Calculated properties

HSE06 gives the (110) surface of AgCu2 [I4/mmm] (7.7 Å film) an electronic density of states near the Fermi level (within about 0.2 eV) of 0.260 states/eV per atom.
HSE06 predicts that the Ni3Fe(11-20) surface [R-3m] (6.2 Å film) (remark: doubtful: it includes the strain energy of another functional's geometry) has a γ_surf of 1.54 J m⁻².
vdW-DF-cx predicts that a neutral In-on-Sb antisite (site 4 of 5) in In7P2Sb5 [Cm] (42-atom cell, from the pure elements) (remark: doubtful: it includes the strain energy of another functional's geometry) has a formation energy E_f of 1.33 eV.
EAM (force field) gives Fe5Co3NiPd [Cm] a compression modulus of 175 GPa.
r2SCAN predicts that P substituting for As in SrRh6GeAs3 [P-6m2] (1 in 9) has a substitution energy E_sub of -0.38 eV.
r2SCAN predicts that Sc6GeTe2S3 [C2] has a crystal density of 4.589 g cm⁻³, a mean distance to the closest neighbouring atom of 2.639 Å, a length of lattice vector a of 6.777 Å, a unit-cell edge length b of 11.69 Å, a c-axis length of 6.776 Å and a lattice angle β of the conventional cell of 110.7 deg.
PBEsol+SOC gives Ca6Mg5Al [C2/m] an electronic density of states near the Fermi level (within about 0.4 eV) of 0.746 states/eV per atom.
HSE06 gives CdZnO2 [Cmc21] a length of lattice vector a of 3.148 Å, a unit-cell edge length b of 12.67 Å, a c-axis length of 5.207 Å, a crystal density of 6.709 g cm⁻³, a mean distance to the closest neighbouring atom of 2.035 Å and a shortest interatomic contact of 1.970 Å.
r2SCAN predicts that MnCu6Ga [Amm2] has a length of lattice vector a of 4.238 Å, a unit-cell edge length b of 5.146 Å and a c-axis length of 8.975 Å.
rVV10 gives Fe substituting for Mo (site 3 of 4) in Mo2SSe3 [Pmm2] (1 in 8) a substitution energy E_sub of 2.32 eV.
PBEsol predicts that Cd4Hg6Se4TeS5 [Pm] has a crystal density of 6.824 g cm⁻³, a mean distance to the closest neighbouring atom of 2.575 Å, a length of lattice vector a of 7.397 Å, a unit-cell edge length b of 4.261 Å, a c-axis length of 17.60 Å and a lattice angle β of the conventional cell of 98.07 deg.
optPBE-vdW gives the AlSb(100) surface [P42/mnm] (15.0 Å film) an electron affinity of 4.83 eV. Measurements on AlSb (zincblende, F-43m) find an electron affinity of 3.6 eV (300 K).
PBEsol gives Ir3Rh5Sn4 [Pm] an electronic density of states near the Fermi level (within about 0.4 eV) of 0.664 states/eV per atom, a GH of 74.57 GPa, an isotropic Young's modulus in the Voigt–Reuss–Hill (VRH) scheme of 201.1 GPa, an energy of mixing ΔE_mix (reference states: Rh2Sn and Ir2Sn, both in space group Pnma) of 3.192 meV/atom, a Voigt-Reuss-Hill Poisson ratio ν_VRH of 0.348 and a polycrystalline longitudinal sound velocity of 4.806 km/s.
HSE06 gives a neutral Si vacancy defect (site 3 of 3) in GeSi2 [Fmmm] (60-atom cell, Si-rich) (remark: doubtful: it includes the strain energy of another functional's geometry) a formation energy E_f of 3.89 eV.
HSE06 predicts that the MnFe2B(100) surface [I-4] (8.3 Å film) has a calculated band gap of 0.00 eV.
r2SCAN predicts that a neutral La-on-Mg antisite (next to 1 Au, 5 La, 4 Mg and 2 Pd) in Mg4La2PdAu [Amm2] (32-atom cell, from the pure elements) has a formation energy E_f of 0.79 eV.
SevenNet-0 (machine-learned potential) gives Ge substituting for B in H4CuBO4Cl [P4/n] (1 in 4) a substitution energy E_sub of 2.19 eV.
MS1 predicts that the MgBeSe2(110) surface [I-42d] (10.0 Å film) has an ionization potential (IP) of 6.25 eV.
SevenNet-l3i5 (machine-learned potential) gives an Ir substitutional on Co (6-fold site) in Hf4Co7Ge6 [Im-3m] (1 in 14) a substitution energy E_sub of -0.19 eV.
HSE06 gives the Mg5Pt3(101) surface [I4/mcm] (11.7 Å film) a calculated band gap of 0.00 eV.
rev-vdW-DF2 gives the Sc2PdAg(110) surface [Fm-3m] (9.4 Å film) an electronic density of states near the Fermi level (within about 0.2 eV) of 0.941 states/eV per atom.
LDA predicts that the CoMnS3(010) surface [P21/m] (11.4 Å film) (remark: doubtful) has an electronic density of states near the Fermi level (within about 0.2 eV) of 0.719 states/eV per atom, an electron spin polarization in an energy window around EF of -7.56 % and a largest atomic spin magnetic moment of 2.218 μB.
HSE06 gives Ti3Pd3Ge2Si [P-62m] a calculated band gap of 0.00 eV.
r2SCAN predicts that the Ta2CoSi2(100) surface [C2/m] (12.6 Å film) has a mean distance to the closest neighbouring atom of 2.393 Å, a film thickness t from the outermost nuclear positions of 12.05 Å and a shortest interatomic contact of 2.164 Å.
HISS+SOC predicts that the Sr2ZnPBi(010) surface [P21/m] (4.5 Å film) has an ionization potential (IP) of 4.29 eV.
optPBE-vdW predicts that Rh substituting for Co in MnCoGe [P63/mmc] (1 in 12) has an electronic density of states near the Fermi level (within about 0.4 eV) of 0.779 states/eV per atom, an electron spin polarization in an energy window around EF of -12.04 %, a net spin magnetization integrated over the cell of 34.97 μB and a largest atomic spin magnetic moment of 2.599 μB.
sX-LDA predicts that the CsBiSTe(11-20) surface [R3m] (6.5 Å film) has a calculated band gap of 1.55 eV.
r2SCAN predicts that a Zn substitutional on Zr in scheelite-type ZrGeO4 (1 in 8) has a substitution energy E_sub of 11.68 eV.
HSE12 predicts that a (110)-oriented film of WMoGe4 (about 9 Å thick, with V for the outermost Mo) has an electronic density of states near the Fermi level (within about 0.2 eV) of 0.253 states/eV per atom, an electron spin polarization in an energy window around EF of -31.73 % and a largest atomic spin magnetic moment of 2.661 μB.
LDA gives RuSn2 [I4/mcm] an electronic density of states near the Fermi level (within about 0.4 eV) of 0.657 states/eV per atom.
rev-vdW-DF2 gives a neutral Se vacancy defect (site 2 of 2) in TaSe2H [R3m] (28-atom cell) a calculated largest energy gap near the Fermi level of 0.824 eV and a calculated gap between the highest occupied and lowest unoccupied levels of 0.824 eV.
HSE06 predicts that Nb3CoC4 [Pm-3m] has a calculated band gap of 0.00 eV.